Computed values

At the r²SCAN+D4 level, AlPO₄ [C222₁] shows a heat of formation of -2.87 eV atom⁻¹. As measured, AlPO4 (phase not stated) has a formation enthalpy of -1733.8 kJ/mol (single crystal, 298 K).

According to the Bethe-Salpeter equation (on r²SCAN's bands), ScCl₃ [P6₃/mmc] has a lowest singlet exciton binding energy from the Bethe–Salpeter equation of 1.268 eV, an energy offset ΔE of the lowest optically bright exciton from the lowest singlet state of 332 meV, a total oscillator strength f_tot of the first bright exciton of 0.84 per nm³, an oscillator strength of the first bright exciton along its strongest polarization direction of 2.5 per nm³ and an exciton singlet–triplet splitting of 39.7 meV.